DFT results

[HSE06 on r²SCAN geometries] SiC (No. 216), interstitial lithium at the 30° Shockley partial with an carbon core, Burgers vector 1/6⟨112⟩, line along ⟨110⟩, glide plane (111), core structure: glide set, with its core atoms paired along the line, one defect per 12.3 Å of line (remark: the same calculation in r2SCAN missed its lab check in Si): binding energy to the dislocation (positive if they attract, Fermi level 0.53 eV above the valence band) = 0.46 eV, binding energy to the dislocation (positive if they attract, Fermi level 2.23 eV above the valence band) = 1.72 eV
[HSE06 on r²SCAN geometries] GaAs (No. 216), Ti_Ga at the As core of the 90° Shockley partial dislocation, Burgers vector 1/6⟨112⟩, line along ⟨110⟩, glide plane (111), core structure: glide set, with the double-period reconstruction, one defect per 16.0 Å of line (remark: the same calculation in r2SCAN missed its lab check in Si; includes the potential of a charged line, which depends on the cell): binding energy to the dislocation (positive if they attract, Fermi level 0.25 eV above the valence band) = 0.40 eV, binding energy to the dislocation (positive if they attract, Fermi level 1.11 eV above the valence band) = 1.55 eV
[HSE06 on r²SCAN geometries] InP (No. 216), In-site Mn impurity at the Lomer edge dislocation with P core, Burgers vector 1/2⟨110⟩, line along ⟨110⟩, glide plane (001), core structure: 5/7 ring, one defect per 16.7 Å of line (remark: the same calculation in r2SCAN missed its lab check in Si; the crystal between the cell's cores is strongly sheared): binding energy to the dislocation (positive if they attract, charge 0) = 0.44 eV
[HSE06 on r²SCAN geometries] Si (No. 227), substitutional Ru on the Si site at the 90° Shockley partial dislocation, Burgers vector 1/6⟨112⟩, line along ⟨110⟩, glide plane (111), core structure: glide set, with the double-period reconstruction, one defect per 15.4 Å of line (remark: the same calculation in r2SCAN missed its lab check): binding energy to the dislocation (positive if they attract, Fermi level 0.09 eV above the valence band) = 0.38 eV, binding energy to the dislocation (positive if they attract, Fermi level 0.97 eV above the valence band) = 0.82 eV
[dielectric-dependent r²SCAN hybrid on r²SCAN geometries] AlN (P63mc), Si on Al's site at the perfect basal screw dislocation, Burgers vector 1/3⟨11-20⟩, line along ⟨11-20⟩, core structure: shuffle set, in the middle of a six-membered ring, one defect per 12.4 Å of line (remark: the same calculation in r2SCAN missed its lab check in Si): binding energy to the dislocation (positive if they attract, charge +1) = 0.14 eV
[HSE06 on r²SCAN geometries] Ge (No. 227), Ag interstitial at the 90° Shockley partial dislocation, Burgers vector 1/6⟨112⟩, line along ⟨110⟩, glide plane (111), core structure: glide set, with the double-period reconstruction, one defect per 16.1 Å of line (remark: the same calculation in r2SCAN missed its lab check in Si; an electronic state is unsure): binding energy to the dislocation (positive if they attract, Fermi level 0.04 eV above the valence band) = 0.91 eV, binding energy to the dislocation (positive if they attract, Fermi level 0.61 eV above the valence band) = 1.09 eV